First-principles data

At the DFT (PBEsol) level, the MgLu2TiO6(010) surface [P2_1/c] (11.1 Å film) shows an IP of 6.13 eV.

According to HISS, the SrZnOTe(11-20) surface [P6_3mc] (6.2 Å film) has an IP of 5.56 eV.

At the DFT-LDA level, a two-dimensional structure of NbSe2Cl2 [P-1] (1 layer) shows an IP of 5.48 eV.

At the MS1 level, a two-dimensional structure of Hf2PtS3Se3 [Cm] (1 layer) shows an IP of 5.81 eV.

At the r2SCAN meta-GGA level, a neutral Se-on-Ga antisite (next to 1 Ga, 1 S and 2 Se) in a sheet of Ga2SeS (32-atom cell) (remark: doubtful) shows an IP of 5.62 eV.

At the r2SCAN-L level, a two-dimensional structure of Bi2Se2Te (remark: doubtful) shows an IP of 5.59 eV.

At the HSE06 hybrid DFT level, the FeSbSe(010) surface [P2_1/c] (9.0 Å film) shows an IP of 4.63 eV.

At the rVV10+SOC level, a two-dimensional structure of UO2F2 [R-3m] (4 layers) shows an IP of 8.88 eV.